According to HSE03+SOC, Ca2CdBi2 (100) (space group Cmc2_1) (9.5 Å film) has an ionization potential of 3.71 eV.
According to AM05, MoW3Pt4 (space group Fmm2) has a theoretical band gap of 0.00 eV.
At the rVV10 level, Ca2Co4Ge3P (space group P4mm) shows a density of states within about 0.4 eV of the Fermi level of 0.591 states/eV per atom, a spin polarisation near the Fermi level of 10.78 % and a largest spin moment on one atom of 0.382 μB.
At the EV93 level, BaCo2P2O8 (space group P-3) shows a largest spin moment on one atom of 2.618 μB.
At the BLYP level, YSbS3 (space group P2_1/m) shows a hole mass (harmonic mean over directions) of 0.765 m_e.
According to OFR2, a Sn_In center in MgZr4InC2 (space group P-6m2) (1 in 4) (remark: doubtful: it includes the strain energy of another functional's geometry) has a substitution energy of -0.45 eV.
At the MS1 level, HfTiNi2 (010) (space group P2_1/m) (4.0 Å film) (remark: doubtful: it includes the strain energy of another functional's geometry) shows a surface energy of 2.18 J/m2.
At the DFT-PBEsol level, barium bismuth oxyborate (space group C2/m) shows a volume of 15.1 Å³/atom.
According to TM, Y3Ag2In (space group P4/mmm) has a theoretical band gap of 0.00 eV.
According to BEEF-vdW, P substituting for O in antiperovskite Ba3SnO (space group Pm-3m) (1 in 8) has a theoretical gap between filled and empty levels of 0.000 eV.
At the hybrid DFT (HSE06) level, ZrNbSn (100) (space group I4/mmm) (8.0 Å film) (remark: doubtful: it includes the strain energy of another functional's geometry) shows a surface energy of 2.16 J/m2.
At the MACE-MPA-0 (machine-learned potential) level, a neutral Vac_C center (site 1 of 4) in Hf6NbC7 (space group R-3m) (42-atom cell, from the pure elements) shows a formation energy of 0.77 eV.